Computed values

| compound | symmetry | system | functional | remark | result |
|---|---|---|---|---|---|
| otherwise uncovered (110) surface of InP | - | reaction SiH3* → SiH2* + H* (decomposition of an adsorbed fragment; the group's H moves to a surface P atom that is three or more bonds from its site, and its Si atom bonds to a surface In atom that is two bonds from its site) at two bonded surface atoms (In-SiH3 and P-H), 1.47 nm² simulation cell | HSE06-D3(BJ)//r2SCAN+rVV10 | r2SCAN+rVV10 missed its lab check on barriers | activation energy 1.50 eV; ΔE‡_rev 0.89 eV |
| an N vacancy near the interface of Si3N4 on Si(111) | - | 5.4 Å into the amorphous Si3N4 from interface 1, at a site bonded to 3 Si, Fermi level at the VBM of Si, against N2 molecules | DFT-HSE06 | one site in one model; the defect moves or rebonds away from this site; not checked against measurements | defect formation energy in charge state -1 3.88 eV |
| amorphous Hf2Si2O5N2 | - | reaction Hf-O + H2 → Hf-H + H-O of one molecule with one Hf-O bond, at one 2.21 Å bond picked for a low transition state, with the attacked Hf bonded to 6 O, and the leaving O to 3 Hf at angles of 99° and 137° to the bond | r2SCAN+rVV10 | a learned potential made the glass; other bonds change too; the attacked bond doesn't fully break; a higher saddle may lie on the way | ZPE correction to the TS energy (relative to the gas-phase molecule and the empty glass) 0.12 eV |
| monoclinic hafnia | P2_1/c | Ba dopant on a Hf site next to Li in an interstitial position (Ba_Hf–Li_i), q = -1 | DFT-r2SCAN | - | Bader charge of one Hf atom 4.5 Å from the defect center 2.62 e; Bader charge of one O atom 4.5 Å from the defect center -1.35 e |
| the reactant complex of the gas-phase ligand exchange NbI5 + Al(C2H5)3 → Nb(C2H5)I4 + Al(C2H5)2I | - | singlet | ωB97X-D3(BJ) | - | entropy minus the summed entropies of the isolated reactants, all at 1 bar and 298 K -194.9 J/(mol K); sum of Hirshfeld atomic charges Σq over the fragment from reactant 1 0.24 e |
| a-HfO2/a-In2O3 stack | - | O vacancy (charge +2; 2.6 Å into the amorphous In2O3 from the interface; nearest its centre are O at 2.0 Å, In at 2.1 Å and O at 2.3 Å) in a stack | PBEsol on HSE06 geometries | atoms' shifts narrowly missed their lab check; one small model of the interface; includes a wider rearrangement of the stack | initial-state O 1s BE with the defect minus that without it, for one atom 2.0 Å from the defect center 0.76 eV; initial-state In 3d BE with the defect minus that without it, for one atom 2.1 Å from the defect center 0.47 eV; defect-induced initial-state O 1s binding-energy shift averaged over 2 atoms 2.3 Å from the defect center 0.53 eV; initial-state In 3d BE with the defect minus that without it, for one atom 2.3 Å from the defect center 0.51 eV; initial-state In 3d BE with the defect minus that without it, for one atom 2.4 Å from the defect center 0.32 eV; initial-state O 1s BE shift due to the defect for the atom with the lower of 2 distinct values 2.5 Å from its center 0.44 eV |
| underdense amorphous InGaZnO4 of density 5.24 g/cm³ | - | O atom (neighbours Ga at 1.81 Å (which has 4 O), Zn at 2.01 Å (4 O), In at 2.08 Å (5 O)), sample 8, generated by quenching, no defect introduced, smeared by 1 eV, energy axis anchored to the peak position measured for ZnO | r2SCAN with half a core hole | such values missed their lab check; a learned potential made the glass | energy of the 5th of 5 peaks in the oxygen K-edge X-ray absorption spectrum 545.4 eV |
| Hf0.75Zr0.25O2, polar orthorhombic Pca21 structure, O sublattice 6.25% vacant with no charge compensation | - | zero stress, single Hf24Zr8O60 SQS, homogeneous polarization switching via Pbcm, O ions crossing the cation planes | DFT-PBEsol | the same calculation in r2SCAN+rVV10 missed its lab check; real films switch at far lower fields | ideal coercive field from the steepest point of the switching energy profile, forward 14.4 MV/cm; intrinsic switching field from the maximum slope of the energy path, backward 13.2 MV/cm |
| GaN (gallium(III) nitride) | - | Zn dopant on a Ga site next to F in an interstitial position (Zn_Ga–F_i), charge -1, spin 1/2, about Cs symmetry, nucleus: N with 3 Ga at 1.89 to 1.94 Å, with the most spin | PBEsol on HSE06 geometries | - | ¹⁴N isotropic hyperfine coupling constant 24.6 MHz; axial part b of the ¹⁴N hyperfine interaction (A∥ = a_iso + 2b) 33.9 MHz; ¹⁴N NQCC 3.25 MHz; spin-up minus spin-down electron count in the atom's Voronoi cell 0.705 electrons |
| pristine bixbyite Y2O3(111) | - | etch step *YF + HF(g) → *YF-F + H (on 1 O) (HF splitting its H-F bond; once the site has reacted with 1 HF), lateral cell size: 1.94 nm² | r2SCAN+rVV10 | - | highest occupied level of the slab relative to the vacuum level before reaction -5.57 eV; lowest unoccupied level of the slab relative to the vacuum level before reaction -2.07 eV; Δμ_⊥ per cell (initial surface → adsorbed products, outward positive) -0.39 e Å |
| surface reaction Ta(CH3)2(NH)Cl2* → Ta(CH3)2Cl2* + NH* on the N termination of ε-phase TaN(10-11) | - | - | harmonic transition-state theory on optB88-vdW//rev-vdW-DF2 | the same calculation in rev-vdW-DF2 missed its lab check on barriers; the barrier may be far too high, as the path may not begin at the reactant's lowest pose; only an estimate, as no saddle converged | decadic logarithm of the forward rate coefficient in s⁻¹ at 200 °C 7.8; decadic logarithm of the forward rate coefficient in s⁻¹ at 300 °C 8.9; decadic logarithm of the forward rate coefficient in s⁻¹ at 400 °C 9.7; log10 of the reverse rate constant in s⁻¹ at 300 °C, per site at unit coverages 4.7 |
| amorphous indium zinc oxide with an atomic In:Zn ratio of 1:5 | - | O atom (neighbours Zn at 1.96 Å (which has 4 O), Zn at 2.03 Å (4 O), Zn at 2.03 Å (4 O), In at 2.16 Å (5 O)), lower-energy rearrangement of defect-free quenched sample 6, with a broadening of 1 eV, photon energies calibrated to the peak measured for ZnO | r2SCAN with a full core hole | such values missed their lab check; a learned potential made the glass | photon energy at which the O K-edge absorption cross section first reaches 0.25 Mb 531.85 eV; intensity-weighted mean energy of the O K-edge absorption (528–548 eV) 538.70 eV; energy of the 1st of 4 peaks in the oxygen K-edge X-ray absorption spectrum 533.9 eV; energy position of oxygen K-edge XANES peak 2 of 4 536.6 eV; energy position of peak 3 of 4 in the O K-edge absorption spectrum 539.1 eV; energy of the 4th of 4 peaks in the oxygen K-edge X-ray absorption spectrum 543.3 eV |
| outward migration of nitrogen at the Si/Ti-terminated (0001) surface of Ti5Si3 | - | weakest-bound of 2 N adatoms per supercell (4.2 atoms/nm²), from its preferred site 2.15 to 4.3 Å below the surface to its preferred subsurface site in the top 2.15 Å, others still adsorbed | r2SCAN+rVV10 + harmonic transition-state theory on rescaled rev-vdW-DF2 geometries and vibrations | not checked against measurements; the slab may have a lower magnetic state | common logarithm of the first-order rate constant (s⁻¹) at 200 °C -24.3; common logarithm of the first-order rate constant (s⁻¹) at 300 °C -17.8; common logarithm of the first-order rate constant (s⁻¹) at 400 °C -13.2 |
| anatase polymorph of TiO2 with substitution of 1 Ti by Dy and 1 O by F in every 16 formula units | - | zero-stress geometry in Pm, lowest-energy atomic arrangement found, directions of the perfect anatase cell, taking a ≤ b | r2SCAN+rVV10 | not checked against measurements; functionals give different space groups; the cell is polar, so this may be a frozen ferroelectric's response; includes local shifts around the defects | ionic dipole moment per unit volume from formal charges 2.2 μC/cm² |
| clean Mo(110) | - | band of the Ti-Cl stretch of Cl bonded to Mo and Ti (one mode per cell) at the reacting site before the step TiCl3* → TiCl2* + Cl* (earlier: TiCl4 dissociates at its bond to Cl), slab model with a cell area of 1.1 nm² | r2SCAN+rVV10 | such values missed their lab check in r2SCAN+rVV10 | harmonic frequency 361 cm-1 |
| gaseous ZnH(OH) | - | name: hydrido(hydroxo)zinc | G0W0@ωB97X-D3(BJ)//ωB97X-D3(BJ) | - | E_B of occupied level 1 (numbered from the HOMO, degenerate levels grouped) 11.1 eV |
| wurtzite ZnO with zirconium substituted on 4.17% of cation sites and a compensating cation-vacancy concentration of 4.17% of cation sites | - | σ = 0, Zn44Zr2O48 SQS (one configuration), lowest path found for P reversal of 48 f.u., no constraint on the path | HSE06 on r2SCAN+rVV10 geometries | - | theoretical band gap (at the transition state) 2.39 eV |
| Ge•(Si₂Ge) dangling bond near the relaxed Si0.5Ge0.5(001)/SiO2 boundary | - | 0.9 Å into the Si0.5Ge0.5 from interface 1, total charge 0, reaction: Ge-H → bare Ge + H in a nearby bond | HSE06 + transition-state theory with a kT/h prefactor | one path at one site in one model; this method missed its lab check | log10(k_forward [s⁻¹]), ZPE included, at 125 °C -14.4; log10(k_forward [s⁻¹]), ZPE included, at 400 °C -3.0 |
| Re (rhenium) | P6_3/mmc | solute Ga atoms | RPBE on r2SCAN geometries | the same calculation in r2SCAN missed its lab check on differences between solutes | equilibrium activation energy for diffusion by the vacancy mechanism, relative to its most stable site 4.56 eV |
| amorphous phase of La2Hf2O7 | - | reaction La-O + NH3 → La-NH2 + H-O of one molecule with one La-O bond, single typical site, bond length 2.55 Å, first shell of target La: 8 O, of leaving O: 1 Hf and 3 La, angles to the bond at O: 101°, 111°, 115° | r2SCAN+rVV10 | a learned potential made the glass; other bonds change too; the attacked bond doesn't fully break; includes a lasting rearrangement of the glass | zero-point energy correction to the reaction energy (relative to the free gas and the empty glass) 0.07 eV |
| amorphous multicomponent oxide with In, Ga and Zn cations in a mole ratio of 4:1:1 | - | O atom (bonded to 2 In, 1 Ga and 1 Zn; 3.72 Å from the defect) at an O vacancy holding two H (charge +2; as one H on metal and a hydroxyl; the missing O was bonded to 3 In and 1 Zn; nearest metals In at 2.1 Å, In at 2.3 Å, Zn at 2.3 Å, In at 2.6 Å and Ga at 3.3 Å) | DFT-r2SCAN | such values missed their lab check; a learned potential made the glass | ¹⁷O quadrupolar coupling constant C_Q 1.92 MHz; asymmetry parameter η of the electric field gradient tensor 0.47 |
| H at the Σ5 (310)[001] symmetric tilt grain boundary in fcc Al | - | interstitial, 0.99 solute atoms per nm² | LAK + Landauer transport | the same calculation in r2SCAN missed its lab check on pure metals' clean boundaries; may not be converged | solute contribution to the specific grain boundary resistance 0.009 fΩ m²; specific resistance 0.359 fΩ m²; mean electron reflectance 33.6 %; specific Landauer conductance (per unit area) 0.9352 ×10¹⁵ S/m² |
| interstitial O near the interface of SiO2 on the polar faces of 4H-SiC | - | 4.9 Å into the 4H-SiC from interface 2, the C face, (000-1), of 4H-SiC against SiO2, bonded to 1 C + 2 Si at charge +2, bonded to 3 Si at charge -2 | TASK | one site in one model; the same calculation in HSE06 missed its lab check | thermodynamic transition level ε(0/-2) relative to the 4H-SiC valence band maximum 2.48 eV |
| adsorbate-free monoclinic ZrO2(-111) surface | - | ordered monolayer of the phosphonic acid C12H24F3O3P (R-PO(OH)2 → RPO3H* + H*, R = 12,12,12-trifluorododecyl, H* on a surface anion), areal density 2.25 nm⁻², 1-molecule supercell | rev-vdW-DF2 | this kind of calculation missed its lab check; such changes were mostly too negative; protons moved, so the layer isn't quite the equation's product | Φ_coated − Φ_uncoated (step in E_vac at zero band bending) -0.02 eV |
| a free-standing (001) film of 6 cation layers cut from α-PbO2-type (Pbcn) SnO2 | - | indexed on a 4.7 × 5.7 × 5.2 Å cell, 2×1 cell, with 3 HF taken up on each face per 54 Å² cell | LDA on r2SCAN+rVV10 geometries | not checked against measurements | specific surface energy (mean of both faces, relative to the crystal and free HF at 0 K) -0.25 J/m²; total energy minus the energies of bulk rutile (P42/mnm) and isolated HF at 0 K -34.8 meV per cation; E_bulk(parent crystal) − E_bulk(rutile, P42/mnm) 36.8 meV per cation; adsorption energy per HF relative to the bare film (negative if favorable) -2.278 eV |
| HfSiO4 | I41/amd | P on Si's site next to Si on Hf's site, charge -1 | DFT-r2SCAN | - | Bader charge of one Hf atom 3.7 Å from the defect center 2.72 e; Bader charge of one O atom 3.8 Å from the defect center -1.55 e; Bader charge of one Si atom 4.0 Å from the defect center 3.19 e; Bader charge of one Hf atom 4.2 Å from the defect center 2.73 e; Bader charge of one Si atom 4.4 Å from the defect center 3.18 e |
| HN(CH3)2 on Al-terminated D0₂₃-ZrAl3(110) | - | - | optB88-vdW//rev-vdW-DF2 | the same calculation in rev-vdW-DF2 missed its lab check | surface binding energy of the adsorbate, E_b (negative if bound) -1.27 eV; E_f [CH4(g)/NH3(g)/H2(g) reference] 0.61 eV |
| ZnO (zinc(II) oxide) | - | Ru dopant on a Zn site (Ru_Zn), net spin moment: 1 μB for charge +3, 0 μB for charge +2 | DD-r2SCAN | such values missed their lab check | vertical emission energy for radiative electron capture at charge state +3 1.85 eV; vertical photoionization energy for hole emission from charge state +3 1.50 eV |
| TiN(001)–amorphous ZrO2–TiN(001) junction with O added at an areal density of 5.2 nm⁻² | - | Zr atom (bonded to 5 O at 2.06 to 2.33 Å and 2 N at 2.09 to 2.73 Å; bonded to the added N; 2.7 Å into the amorphous ZrO2 from the electrode's outer plane) at N on O's site (2.0 Å into the amorphous ZrO2 from the electrode's outer plane) in a stack | PBEsol ΔSCF on r2SCAN geometries | atoms' shifts narrowly missed their lab check; one small model of the interface; the shift's zero is unsure by a few tenths of an eV | E_B(Zr 3d) − ⟨E_B⟩(Zr 3d in defect-free amorphous ZrO2, 3–5.5 Å from the metal) -0.25 eV; initial-state component of the Zr 3d CLS vs. the mean line in defect-free a-ZrO2 at 3–5.5 Å from the metal -0.12 eV; final-state contribution to the Zr 3d core-level shift relative to the average line 3 to 5.5 Å from the metal in defect-free amorphous ZrO2 -0.13 eV |
| the reaction Ir(CH2CHCH2)3* → Ir(CH2CHCH2)2* + CH2CHCH2* on Ir(211) precovered with 7.7 O per nm² | - | 1.82 nm² cell | harmonic transition-state theory on r2SCAN+rVV10//rev-vdW-DF2 | the same calculation in rev-vdW-DF2 missed its lab check on clean surfaces' barriers; may be too fast, as any rise to the separated fragments isn't counted | decadic logarithm of the forward rate coefficient in s⁻¹ at 200 °C 8.1; decadic logarithm of the forward rate coefficient in s⁻¹ at 300 °C 8.8; decadic logarithm of the forward rate coefficient in s⁻¹ at 400 °C 9.3; log10 of the reactive uptake coefficient at 300 °C, excluding site blocking by the layer 0.0 |
| gas-phase protolysis NiCp2 + CH3CH2OH → Ni(CH3CH2O)Cp + CpH | - | - | transition-state theory with Eckart tunneling on PBE0-D3(BJ)//ωB97X-D3(BJ) | the same calculation in ωB97M-V missed its lab check on rates | log10 rate constant (cm3 molecule-1 s-1, 100 °C, high-P limit) -26.0; log10 rate constant (cm3 molecule-1 s-1, 200 °C, high-P limit) -23.5; log10 rate constant (cm3 molecule-1 s-1, 300 °C, high-P limit) -21.9; log10 rate constant (cm3 molecule-1 s-1, 400 °C, high-P limit) -20.7 |
| Ge (germanium) | Fd-3m | 90° Shockley partial dislocation with an F interstitial, Burgers vector 1/6⟨112⟩, line along ⟨110⟩, glide plane (111), core structure: glide set, with the single-period reconstruction, one defect per 16.1 Å of line | dielectric-dependent r2SCAN hybrid on r2SCAN geometries | the same calculation in r2SCAN missed its lab check in Si; the clean core has a lower form, which was corrected for; an electronic state is unsure | defect–dislocation binding energy for q = -1, positive for attraction 0.66 eV |